First-principles data

1. TiAuCl6 (space group P-1): r2SCAN+D3(BJ) lowest zone-center optical phonon frequency (negative if imaginary) 64.84 cm-1
2. NaO$_{3}$ (space group No. 4), under uniaxial strain of -0.5% in the [001] direction: PET-OMat-S (machine-learned potential) lowest zone-center optical phonon frequency (negative if imaginary) 87.00 cm-1